First-principles data

BiSbTe3 in P2/m / MACE-MPA-0 (machine-learned potential) (remark: doubtful: it includes the strain energy of another functional's geometry) / formation energy -0.2 eV/atom
TaNbW2S8, free-standing 2D crystal / DFT-PBE / formation energy -0.9 eV/atom
orthorhombic tridymite (silicon dioxide) in C2221 / PBE+D3(BJ) (remark: doubtful: it includes the strain energy of another functional's geometry) / formation energy -2.8 eV/atom; vs measured: SiO2 (phase not stated): formation enthalpy = -910.9 kJ/mol, or -3.147 eV/atom (298.15 K, solid)
ScAl2InO6 in R3 / DFT (LDA) (remark: doubtful: it includes the strain energy of another functional's geometry) / formation energy -3.1 eV/atom
Sb4SeTe5 in P2/m, free-standing 2D crystal, 1 layer / PBE+D3(BJ) / formation energy -0.1 eV/atom
PbCdSSe in P63mc / DFT-r2SCAN / formation energy -0.6 eV/atom
Y2Ga2AlInN6 in P1 / r2SCAN+D3(BJ)-ATM / formation energy -1.1 eV/atom
YScGeSiO7 in P1 / DFT-r2SCAN (remark: doubtful: it includes the strain energy of another functional's geometry) / formation energy -3.2 eV/atom
Bi3SbSe2STe3 in Cm / PBE+D3 / formation energy -0.3 eV/atom
HfZrBr8 in P2 / r2SCAN+D3(BJ) / formation energy -1.8 eV/atom
Be3ZnSTe3 in R3m / MACE-MPA-0+D3(BJ) (machine-learned potential) / formation energy -0.4 eV/atom
Cd3Hg2S2Te3 in Cm / DFT (LDA) / formation energy -0.3 eV/atom
NaBiZrTiO6 in Cm / revPBE (remark: doubtful: it includes the strain energy of another functional's geometry) / formation energy -2.4 eV/atom
Hf2Pt2Se3STe4, sheet / PET-OMAD-S (machine-learned potential) / formation energy -0.7 eV/atom
GaAlN2 in Pmn21 / PET-MAD-S 1.6 (machine-learned potential) / formation energy -1.2 eV/atom
ScSbSe2Te in R3m, free-standing 2D crystal, 1 layer / DFT (LDA) (remark: doubtful: it includes the strain energy of another functional's geometry) / formation energy -0.8 eV/atom